formula  space group  method  energy offset between the first and second valence bands [eV]
AgScGeS$_{3}$  #62  DFT (r2SCAN)  0.00
bismuth oxide  #43  DFT (r2SCAN)  0.25
K$_{2}$S$_{2}$O$_{5}$  #11  DFT (r2SCAN)  0.03
Ba3CaP2Cl2  Cm  r²SCAN+rVV10  0.02
RbTlGa$_{2}$F$_{8}$  #82  DFT (r2SCAN)  1.71
Rb2ThRe2N6  C2/m  DFT (r2SCAN)  0.26
Tl2TbBiS4  P2/m  r²SCAN+rVV10  1.05
SrPtCl$_{6}$  #166  r²SCAN+rVV10  0.00
K$_{2}$AuSbCl$_{6}$  #1  r²SCAN+rVV10  0.68
Cs$_{3}$PO$_{3}$S  #11  DFT (r2SCAN)  0.00
Fr3BrF2  Immm  r²SCAN+rVV10  0.03
KTmTe2  R-3m  r²SCAN+rVV10  0.00